Computed values

Calculations on cubic RbCdCl3 (Pm-3m) with r2SCAN meta-GGA yield a net spin moment of 0.00 Bohr magnetons per atom.